Calculated properties

compound	space group	case	functional	remark	result
gaseous AlOI	-	name: iodooxoaluminium	binary-encounter-Bethe (BEB) theory on G0W0 levels//ωB97X-D3(BJ)	not checked against measurements	total electron-impact ionization cross section at 12 eV 0.572 Å²; total electron-impact ionization cross section at 15 eV 2.29 Å²; total electron-impact ionization cross section at 20 eV 4.79 Å²; total electron-impact ionization cross section at 30 eV 7.72 Å²; total electron-impact ionization cross section at 50 eV 9.68 Å²; total electron-impact ionization cross section at 70 eV 9.82 Å²
hydroxylated h-La2O3(0001) slab carrying 10.0 OH groups per nm²	-	band of the Hf-O stretch of O bonded to Hf and three La (mixed with the La-O stretch of O bonded to Hf and three La; one mode per cell) at the reacting site before the step O-HfCl3* + H2O → O-HfCl2(OH)* + HCl (earlier: HfCl4 binds at O-H and loses Cl as HCl), 1.2 nm² cell	rev-vdW-DF2	not checked against measurements; one of several forms of this termination	infrared intensity (per cell, field normal to the surface) 58 km/mol
MoOCl3 + N2H4 → MoO(NH2NH)Cl2 + HCl (gas-phase protonolysis)	-	-	ωB97X-D3(BJ)	-	Mo-N distance (new bond in the first product) 1.99 Å; Mo-N Mayer bond order (new bond in the first product) 1.47; Hirshfeld charge on the Mo in the first product 0.72 e; H-Cl distance (new bond in the second product) 1.28 Å; H-Cl Mayer bond order (new bond in the second product) 0.99
SiH3N(CH3)2 on Si-terminated tetragonal MoSi2(112) with 8.1 CO nm⁻² preadsorbed	-	1.24 nm² cell	RPBE//rev-vdW-DF2	the same calculation in rev-vdW-DF2 missed its lab check on clean surfaces; the surface itself rearranges; the layer rearranges into a lower form than its reference; the layer has a lower arrangement that the search missed; may include a further rebuilding of the surface; it binds differently on the clean surface	change in adsorption energy from the clean surface (positive if weaker) 0.47 eV
wurtzite AlN	P63mc	Sc on Al's site next to interstitial N, charge +2, spin 1/2, about Cs symmetry, nucleus: Al with 4 N at 1.86 to 1.92 Å, 3.37 Å from the atom with the most spin, mean of 2 alike	DD-PBE0 on HSE06 geometries	-	quadrupole coupling eQVzz/h of ²⁷Al 4.33 MHz; net spin on the atom (in its Voronoi cell) 0.001 electrons
gaseous SiMe2(vinyl)	-	name: dimethyl(vinyl)silicon	binary-encounter-Bethe (BEB) theory on G0W0 levels//ωB97X-D3(BJ)	not checked against measurements	electron energy at the peak of the ionization cross section 66 eV
H loss from SiH2Cl2* to give SiHCl2* and H* on the Si-terminated (112) facet of tetragonal-phase WSi2 already carrying 14.5 O adatoms per nm²	-	1.24 nm² cell	rev-vdW-DF2	the layer has a lower arrangement that the search missed; the barrier may be too high, as the path starts above the reactants' lowest state; the surface itself rearranges; the layer rearranges into a higher form than its reference, and a lower one may exist; may include a further rebuilding of the surface	Si-H distance in the transition state (breaking bond) 1.75 Å; magnitude of the transition state's imaginary frequency (rigid slab) 296 cm-1; net Bader charge on the adsorbate in the transition state -0.25 e; zero-point correction to the forward barrier -0.10 eV
Mo2C	Pbcn	Cr migration by the vacancy mechanism, on Mo's site, paired with a vacancy of Mo, axes a < c < b	PBEsol on r2SCAN geometries	the same calculation in r2SCAN missed its lab check	activation energy of diffusion at a fixed vacancy concentration 2.66 eV
YAl3N4	Cm	interstitial Mn, an ordered alloy	r2SCAN	this charge state isn't settled	distance from the Mn atom to its nearest neighbour, N (charge +5) 1.77 Å; distance from the Mn atom to its nearest neighbour, N (charge +4) 1.87 Å; distance from the Mn atom to its nearest neighbour, N (charge +3) 1.90 Å; distance from the Mn atom to its nearest neighbour, N (charge +2) 1.98 Å; distance from the Mn atom to its nearest neighbour, N (charge +1) 1.88 Å; distance from the Mn atom to its nearest neighbour, N (charge 0) 1.90 Å
amorphous Si40C44H60 (SiC:H, [H] = 42 at.%)	-	reaction Si-H + H2S → Si-SH + H2 of one molecule with one Si-H bond, at one 1.49 Å bond picked for a low product, with the attacked Si bonded to 1 H and 3 C, and the leaving H to 1 Si	PBE0-D3(BJ) on r2SCAN+rVV10 geometries	the glass is a bond-switching model	calculated gap of the cell at Γ (before the molecule comes) 4.57 eV; calculated gap of the cell at Γ (with the molecule beside it, before it reacts) 4.53 eV; calculated gap of the cell at Γ (at the transition state) 4.34 eV; calculated gap of the cell at Γ (in the product) 4.56 eV
polar orthorhombic hafnia	Pca21	Zr at the Hf position next to a missing O atom (ZrHf–VO), charge +1, spin 1/2, on the O site with 3 Hf at a mean 2.10 Å, about C1 symmetry, nucleus: Hf with 7 O at 2.04 to 2.26 Å, 6.43 Å from the atom with the most spin	PBEsol on HSE06 geometries	the electron may be partly the host's own	net spin on the atom (in its Voronoi cell) 0.006 electrons
amorphous In-Ga-Zn oxide (In:Ga:Zn = 2:1:3)	-	O atom (neighbours Ga at 1.93 Å (which has 4 O), In at 2.08 Å (5 O), In at 2.23 Å (6 O); 1.95 Å from the defect) at an O vacancy (charge +2; the missing O was bonded to 3 In and 1 Zn; nearest metals In at 2.1 Å, In at 2.4 Å, In at 2.7 Å, Zn at 2.8 Å and Zn at 3.4 Å)	r2SCAN with half a core hole	such values missed their lab check; a learned potential made the glass; includes a lasting rearrangement of the glass	shift of the onset of the O K-edge absorption (relative to the same atom without the defect) -0.86 eV; shift of the centroid of the O K-edge absorption (relative to the same atom without the defect) -0.34 eV
amorphous indium gallium zinc oxide with an atomic ratio of In:Ga:Zn = 3:2:1	-	O atom (bonded to 3 In and 1 Ga; 2.46 Å from the defect) at an O vacancy (charge +2; the missing O was bonded to 1 In, 1 Ga and 2 Zn; nearest metals Ga at 2.3 Å, Zn at 2.3 Å, Zn at 2.5 Å, In at 2.6 Å and Zn at 3.1 Å)	LAK on r2SCAN geometries	such values missed their lab check; a learned potential made the glass; the sign means little, as η is near 1	quadrupole coupling C_Q of ¹⁷O 3.26 MHz
w-ZnO with 8.33% La and 4.17% compensating vacancies on the cation sublattice	-	stress-free, one quasi-random Zn42La4O48 cell, uniform polarization reversal through the layered hexagonal structure	r2SCAN	the same calculation in r2SCAN+rVV10 missed its lab check; real films switch at far lower fields	intrinsic coercive field from the path's steepest slope (forward) 15.2 MV/cm; intrinsic coercive field from the path's steepest slope (backward) 13.5 MV/cm
W_Zn + H near the interface of amorphous Al2O3 on amorphous InGaZn4O7	-	2.7 Å into the amorphous InGaZn4O7 from interface 1	r2SCAN	one site in one model; one charge is only metastable; includes a wider rearrangement of the stack; an unsure charge correction; not checked against measurements	transition level above valence band of amorphous InGaZn4O7 (+5/+4) 3.46 eV
bare Rh(111) surface	-	ordered monolayer of the carboxylic acid C13H23F3O2 (R-COOH → RCOO* + ½ H2, R = 12,12,12-trifluorododecyl), 3.22 molecules per nm², 1 per cell	optB88-vdW on rev-vdW-DF2 geometries	not checked against measurements	reaction energy per molecule (from the uncoated surface and the gas, negative if favourable) -2.26 eV
monoclinic-phase Hf0.5Zr0.5O2 (P21/c) with 1.56% of anion sites occupied by Se	-	stress-free, one quasi-random Hf16Zr16O63Se cell	r2SCAN+rVV10	not checked against measurements	mean optical permittivity 4.90
amorphous Ga-Zn oxide (Ga:Zn = 1:5)	-	Zn atom (neighbours O at 1.97, 2.01 and 2.07 Å; H at 1.62 Å; nearest metal Zn at 2.82 Å; 1.62 Å from the defect) at interstitial H (charge -1; as H on metal; nearest metals Zn at 1.6 Å, Zn at 1.7 Å, Zn at 2.5 Å, Zn at 3.0 Å and Ga at 3.0 Å)	r2SCAN	not checked against measurements; a learned potential made the glass; usually not the lowest form at this charge; includes a lasting rearrangement of the glass; without the cell's charged background, about 0.2 eV higher per unit of positive charge; with the core hole its sign may differ	initial-state Zn 1s binding-energy shift (relative to its element's mean in the defect-free film) 0.30 eV; initial-state Zn 1s binding-energy shift (relative to the same atom without the defect) 0.29 eV
amorphous In-Ga-Zn oxide (In:Ga:Zn = 2:1:2)	-	O atom (of a hydroxyl; neighbours Ga at 1.82 Å (which has 4 O), Zn at 1.99 Å (4 O); H at 1.000 Å; 1.0 Å from the defect) at interstitial H (charge -1; as a hydroxyl; nearest metals Ga at 2.3 Å, Zn at 2.4 Å, In at 2.9 Å, Zn at 3.1 Å and In at 3.3 Å)	r2SCAN	not checked against measurements; a learned potential made the glass; the structure isn't a minimum in HSE06; metals trap two of the electrons, and in HSE06 such forms are almost never as stable as charge +1; includes a lasting rearrangement of the glass; without the cell's charged background, about 0.2 eV higher per unit of positive charge; with the core hole its sign may differ	initial-state O 1s binding-energy shift (relative to its element's mean in the defect-free film) 0.32 eV; initial-state O 1s binding-energy shift (relative to the same atom without the defect) 0.71 eV
Y- and Nb-codoped o-HfO2 (Pca2₁), Y at 6.25% and Nb at 6.25% of the cation sublattice	-	(001) film at 0% biaxial strain, one quasi-random Hf28Y2Nb2O64 cell, uniform polarization reversal with the polar and spacer layers swapping roles	r2SCAN+rVV10	not checked against measurements	switching barrier 66.1 meV per formula unit; energy of the reversed state relative to the start, with the dopants left in place -1.5 meV per formula unit; spontaneous polarization (half the charge switched along c) 53.7 μC/cm²
bond-breaking step that turns adsorbed HCN into adsorbed CH plus nitrogen adatom on Al/Ru-terminated RuAl(110)	-	-	harmonic transition-state theory on RPBE//rev-vdW-DF2	-	log10 of the forward rate constant in s⁻¹ (200 °C) -1.9; log10 of the forward rate constant in s⁻¹ (300 °C) 0.8; log10 of the forward rate constant in s⁻¹ (400 °C) 2.6; log10 of the backward rate constant in s⁻¹ (300 °C, per site at unit coverages) -3.4; log10 of the reaction probability per collision from the gas (300 °C) -3.8
cobalt interstitial in amorphous Ga2O3	-	charge +3, Fermi level at mid-gap, mean over cells' lowest sites	DD-PBE0 on r2SCAN geometries	not checked against measurements; a learned potential made the glass	solution energy (against a free Co atom) -5.24 eV
HfO2/SiO2 on strained Si0.75Ge0.25(001) with the in-plane lattice constant of Si	-	Si atom (bonded to 3 Si at 2.31 to 2.33 Å and 1 Ge at 2.37 Å; 4.0 Å from the defect's centre; 6.0 Å into the Si0.75Ge0.25 from the Si0.75Ge0.25/SiO2 interface at the channel's upper face) at C on Si's site with added H (charge 0; spin moment 1 μB; 3.1 Å into the Si0.75Ge0.25 from the Si0.75Ge0.25/SiO2 interface at the channel's upper face) in a stack	PBEsol ΔSCF on HSE06 geometries	atoms' shifts narrowly missed their lab check; one small model of the interface; the alloy is an ordered stand-in; the mean of any spin-split line; the frozen core made Si's shifts 12% too large in test molecules	core-level Si 2p binding-energy shift (relative to the mean line inside the Si0.75Ge0.25 without the defect) -0.16 eV
magnesia	-	Na at the Mg position next to a H interstitial (Na_Mg–H_i), charge -1, spin 1/2, about C3v symmetry, nucleus: Mg with 6 O at 2.05 to 2.11 Å, 3.55 Å from the atom with the most spin, mean of 3 alike	DD-PBE0 on HSE06 geometries	this charge is never the stable one; the isotropic part lacks core polarization	isotropic ²⁵Mg hyperfine coupling a -0.42 MHz; axial ²⁵Mg hyperfine coupling b (A∥ = a + 2b) -0.13 MHz
α-cristobalite SiO2(101) with 4.9 single silanols per nm²	-	band of the antisymmetric Ru-C stretch of CH bonded to two C and Ru (mixed with the skeletal bend at CH bonded to two C and Ru; one mode per cell) at the reacting site before the step O-Ru(C5H5)* + HCOOH → O-Ru(O2CH)* + CpH (earlier: RuCp2 binds at O-H and loses Cp as CpH), 1.6 nm² cell	PBEsol	not checked against measurements; rough, from few k-points	infrared intensity (per cell, summed over both in-plane directions) 4.8 km/mol
gallium vacancy near the interface of Al2SiO5 with the (0001) surface of GaN	-	6.1 Å into the GaN from interface 1, the Ga face, (0001), of GaN against Al2SiO5, at a site bonded to 4 N	r2SCAN	one site in one model; a broken-symmetry spin state; the same calculation in HSE06 missed its lab check	effective correlation energy U (charge 0) 0.87 eV
cubic cobalt monosilicide	P213	free-standing 0.76 nm thick (111) film, 12 atomic layers, unlike faces with the top one Co-terminated and cut 0.71 Å above the next Si layer, with 3 O atoms/nm² adsorbed in an ordered layer on the top face, 300 K, current along [1-21]	r2SCAN	not checked against measurements; magnetic here, unlike the bulk, perhaps spuriously; functionals differ widely on its moments; very sensitive to the Fermi level	ballistic conductance per width 0.936 G₀/nm; ballistic conductance per cross-sectional area 0.0956 ×10¹⁵ S/m²; ratio to the bulk's ballistic conductance per area 1.44; ratio to the bulk's conductivity (at the same constant relaxation time) 1.69; share of the ballistic conductance in the majority spin channel 98 %; ratio to the clean film's ballistic conductance (along the same crystal direction) 0.528
cubic tungsten	Im-3m	Ar trapped at a vacancy, Ar next to 14 W	r2SCAN	not checked against measurements; the small cell strains the interstitial, raising its energy	binding energy of interstitial Ar to the vacancy (positive if they attract, without zero-point energy) 8.94 eV; binding energy of interstitial Ar to the vacancy (positive if they attract, with zero-point energy) 8.99 eV
oxidation of the Ge–Si bond in Ge(OH)3-SiH3 (a cluster model of SiGe) by aqueous H2O2 in the presence of F⁻	-	3 further explicit waters, etchant at 1 mol/L, its parts already together, multistep oxidation	ωB97M-V/SMD//B3LYP-D4	this method missed its lab check; the change with temperature is unreliable; B3LYP-D4 and ωB97M-V disagree, so the saddle may be misplaced; ωB97M-V's barriers for Ge and SiGe are far above those from measured etch rates	Gibbs energy barrier at 80 °C (largest rise from the reactants or any minimum reached first) 88.9 kJ/mol; log10 of the Eyring rate per bond in s⁻¹ (80 °C, 1 mol/L of preassociated etchant) -0.3
vacancy-compensated Ho-doped Pca2₁ HfO2, Ho on 6.25% of cation sites and vacancies on 1.56% of O sites	-	stress-free, one quasi-random Hf30Ho2O63 cell	r2SCAN	-	mean static permittivity (at fixed strain) 21.7; static permittivity along the long axis a (at fixed strain) 19.1; static permittivity along b (at fixed strain) 23.2; static permittivity along the polar axis c (at fixed strain) 22.8
VAl3	I4/mmm	D022 structure, in tension along [100], other stresses relaxed	r2SCAN	-	Young's modulus (at small strain) 203 GPa
amorphous ternary oxide containing gallium and zinc in a mole ratio of 1 to 2	-	Zn atom (neighbours O at 1.93, 2.00 and 2.01 Å; H at 1.82 Å; nearest metal Ga at 2.92 Å; 1.56 Å from the defect) at an O vacancy holding one H (charge 0; as H on metal; the missing O was bonded to 2 Ga and 1 Zn; nearest metals Zn at 1.6 Å, Ga at 2.0 Å, Ga at 2.6 Å, Ga at 3.2 Å and Zn at 3.2 Å)	r2SCAN	a learned potential made the glass; it may ionize in a larger cell; this form is never the stable one in HSE06	net s spin on the atom (in its PAW sphere) 0.005 electrons; net p spin on the atom (in its PAW sphere) 0.003 electrons; net d spin on the atom (in its PAW sphere) 0.001 electrons